Calculated properties

BaSrGe4P4 in P2/m | HSE06 | calculated band gap 0.0 eV
Hf2BSe in P63/mmc | HSE12s+SOC | calculated band gap 0.0 eV